{"compound": "EuMg3Ge3", "space_group": "Cmcm", "method": "r2SCAN", "Fermi-level density of states [per eV per atom]": 0.18}
{"compound": "Sc2RhGa2", "space_group": "P4/mbm", "method": "r2SCAN", "Fermi-level density of states [per eV per atom]": 0.48}
{"compound": "Mg5RhAg", "space_group": "P4/mmm", "method": "r2SCAN", "Fermi-level density of states [per eV per atom]": 0.36}
{"compound": "Sc6CuGa5", "space_group": "Cmmm", "method": "r2SCAN", "Fermi-level density of states [per eV per atom]": 0.53}
{"compound": "Sc2MgPt4Al", "space_group": "P4/mmm", "method": "r2SCAN", "Fermi-level density of states [per eV per atom]": 0.35}
{"compound": "Fe2Si", "space_group": "Pnma", "method": "r2SCAN", "Fermi-level density of states [per eV per atom]": 0.50}
{"compound": "La2Pt3AlSn4", "space_group": "P-4m2", "method": "r2SCAN", "Fermi-level density of states [per eV per atom]": 0.35}
{"compound": "Cr2FeB2", "space_group": "Immm", "method": "r2SCAN", "Fermi-level density of states [per eV per atom]": 0.41}
{"compound": "La3Y5Se8", "space_group": "R-3m", "method": "r²SCAN+rVV10", "Fermi-level density of states [per eV per atom]": 0.50}
{"compound": "ScPdAu4", "space_group": "C2/m", "method": "r2SCAN", "Fermi-level density of states [per eV per atom]": 0.42}
{"compound": "Y3IrPd2Sn3", "space_group": "P-62m", "method": "r2SCAN", "Fermi-level density of states [per eV per atom]": 0.43}
{"compound": "Mg2Pd5Pt5", "space_group": "C2/m", "method": "r2SCAN", "Fermi-level density of states [per eV per atom]": 0.97}